DFT results

- RbLiRhF₆ (112̄0) [P312, no. 149], 7.9 Å slab: r²SCAN magnetic moment per atom 0.11 μB per atom
- MnB4, (010) film, about 11 Å thick, with C for the outermost B: PBEsol (remark: doubtful) magnetic moment per atom 0.14 μB per atom
- Tb₂Ni₂Sn [P4/mbm, no. 127]: MS-B86bl magnetic moment per atom 2.45 μB per atom
- ZrCrAlC (112̄0) [P6̄m2, no. 187], 6.1 Å slab: BLYP magnetic moment per atom 0.27 μB per atom
- TaTiSi₂, (112̄0)-oriented slab, ≈7-Å-thick layer, film plane {110} in the underlying cubic frame, outermost Si exchanged for Ge: r²SCAN+rVV10 magnetic moment per atom 0.13 μB per atom
- MnIn [P4/mmm, no. 123]: HISS magnetic moment per atom 2.20 μB per atom
- YVO3 [Pnma], (100) surface, 8.4 Å film: PBEsol magnetic moment per atom 0.40 μB per atom
- MnFe₂Ge (110) [F4̄3m, no. 216], 7.9 Å slab: HSE06 magnetic moment per atom 2.25 μB per atom
- TlNi3O6 [C2/m], (010) surface, 12.7 Å film: HSE06 magnetic moment per atom 0.10 μB per atom
- RuIrCo4 [Amm2], (010) surface, 7.8 Å film: LDA magnetic moment per atom 1.13 μB per atom
- TiCl3 [C2/c], sheet, 2 layers: r²SCAN magnetic moment per atom 0.25 μB per atom
- CaCu4Zn2, (101) film, about 8 Å thick (on the ordered crystal's own axes), with Mn for the outermost Cu: PBEsol magnetic moment per atom 1.07 μB per atom